First-principles data

Q: What does r2SCAN give for an O atom (bonded to 2 In and 1 Zn at 1.91 to 2.16 Å) in amorphous InGaZnO4 generated with a cooling rate of 270 K/ps (no defects, quench #5) (remark: such values missed their lab check; a learned potential made the glass)?
A: The quadrupole coupling C_Q of ¹⁷O is 2.19 MHz and the field-gradient asymmetry η is 0.87.